DFT results

According to RPBE//rev-vdW-DF2, CF3C(O)CC(CF3)O(ads) on Ir(211) (remark: the same calculation in rev-vdW-DF2 missed its lab check) has a formation energy (against H2O(g), CH4(g), HF(g) and H2(g)) of 10.91 eV. At the HSE06 hybrid DFT level, N on O's site in amorphous In-Ga-Zn oxide (In:Ga:Zn = 1:3:2) (at an O site originally bonded to Ga at 1.89 Å, Zn at 1.99 Å, Zn at 1.99 Å, Zn at 2.00 Å, Fermi level at the conduction band minimum, against ½N2 and ½O2) (remark: a learned potential made the glass; not checked against measurements, and a related check on crystals missed; one site in one model) shows a formation energy (charge +1) of 5.73 eV and a formation energy (charge -1) of 3.87 eV. At the RPBE//rev-vdW-DF2 level, RhO(EtCp) adsorbed on Rh(111) (remark: the same calculation in rev-vdW-DF2 missed its lab check) shows a formation energy (against Rh(s), CH4(g), H2O(g) and H2(g)) of 8.72 eV. According to r2SCAN meta-GGA, an O vacancy near the interface between monoclinic HfO2(001) and amorphous SiO2, HfO2 on top (5.9 Å into the monoclinic HfO2 from interface 1, at a site bonded to 3 Hf, Fermi level at the VBM of monoclinic HfO2, against O2 molecules) (remark: one site in one model; not checked against measurements) has a formation energy (charge +2) of 0.74 eV, a formation energy (charge +1) of 3.54 eV, a formation energy (charge 0) of 6.87 eV, a formation energy (charge -1) of 11.44 eV and a formation energy (charge -2) of 16.17 eV.